Computed values

DFT (r2SCAN) gives NiAs-type manganese(II) selenide (temp. 300 K) a frequency below which heat is carried in 100 nm grains (50%) of 91 cm-1 and a frequency below which heat is carried in 100 nm grains (90%) of 154 cm-1. HSE06 with spin–orbit coupling predicts that n-type carriers in monoclinic TlKO [C2/m, monoclinic] has a highest power factor over relaxation time (300 K) of 5.3 ×10¹⁰ W/(m K² s), a highest power factor over relaxation time (600 K) of 14 ×10¹⁰ W/(m K² s) and a highest power factor over relaxation time (900 K) of 24 ×10¹⁰ W/(m K² s).